Simulation summary

Calculations on CoCuP (P4/nmm) with r2SCAN yield a theoretical electronic band gap of 0.00 eV.
Calculations on orthorhombic MoW2Ta3 (Cmmm, no. 65) with HSE06 yield a theoretical electronic band gap of 0.00 eV.
Calculations on the (110) surface of tetragonal W5Ta4Ti (P4/mmm, no. 123) (9.0 Å thick film) with r2SCAN yield a theoretical electronic band gap of 0.00 eV.
Calculations on rhombohedral BiLi2CsBr6 (R-3, no. 148) with LDA yield a theoretical electronic band gap of 3.23 eV.
With HSE03, we obtain for the (001) surface of monoclinic InHBr (C2/m, no. 12) (13.4 Å thick film) a theoretical electronic band gap of 2.75 eV.
With HSE06, we obtain for orthorhombic Ti2HfN2 (Immm, no. 71) a theoretical electronic band gap of 0.00 eV.
Calculations on the (110) surface of tetragonal Ni4Cr (I4/m, no. 87) (7.8 Å thick film) with optB88-vdW yield a theoretical electronic band gap of 0.00 eV.
With HSE06, we obtain for the (10-11) surface of hexagonal YSi2 (10.4 Å thick film) a theoretical electronic band gap of 0.00 eV. In experiments on bulk YSi2 (phase not stated), the band gap is 0 eV (metallic, no gap).